Computed values

- Al diffusion along the Σ3 (112)[1-10] symmetric tilt grain boundary in bcc Mo: DFT-r2SCAN (remark: this method missed its lab check) Al_Mo–V_Mo pair migration barrier along [1$\bar{1}$0] 1.51 eV, Al_Mo–V_Mo pair migration barrier along [11$\bar{1}$] 1.28 eV